First-principles data

HSEsol run on Cs2Ba3SiCl4 [Immm] finished: magnetization M = 0.00 μ_B/atom
r2SCAN+rVV10 run on tetragonal KHgCl3 [P4/mmm, #123] finished: D_calc = 4.37 g cm⁻³, energy above the convex hull of competing phases = 9 meV/atom, atomization energy per atom = 2.57 eV atom⁻¹
DFT-r2SCAN run on tetragonal LiBa4CuO4(CO3)2 [I-42m, #121] finished: enthalpy of formation = -2.32 eV atom⁻¹
DFT-r2SCAN run on rhombohedral Zr2TiNb6Cu [R-3m, #166] finished: D_calc = 7.72 g cm⁻³, atomization energy per atom = 5.78 eV atom⁻¹, DOS at the Fermi level = 1.142 per eV per atom
r2SCAN+rVV10 run on K2CuNbSe4 [Fddd] finished: D_calc = 4.02 g cm⁻³, energy above the convex hull of competing phases = -5 meV/atom, atomization energy per atom = 4.03 eV atom⁻¹
DFT-PBE run on LaBi2O4I [P4/mmm] finished: calculated minimum direct band gap = 1.58 eV
DFT-r2SCAN run on Ra2AgO3 [P-1] finished: enthalpy of formation = -1.78 eV atom⁻¹
r2SCAN+rVV10 run on cubic EuBr2 [Fm-3m, #225] finished: D_calc = 5.34 g cm⁻³, energy above the convex hull of competing phases = 31 meV/atom, atomization energy per atom = 4.08 eV atom⁻¹; vs measured: EuBr2 (P4/n): density 5.44 g/cm³
r2SCAN+U run on tetragonal Sr2NiRhO6 [I4/m, #87] finished: maximum magnetic moment on an individual atom = 1.73 Bohr magnetons
PBE+U run on rhombohedral CsMnVO4 [R-3m, #166] finished: magnetization M = 0.00 μ_B/atom
DFT-r2SCAN run on orthorhombic K2NiO2 [Ibam, #72] finished: magnetization M = 0.00 μ_B/atom
r2SCAN+rVV10 run on rhombohedral (CNCl)3(CCl4) [R3, #146] finished: enthalpy of formation = 0.12 eV atom⁻¹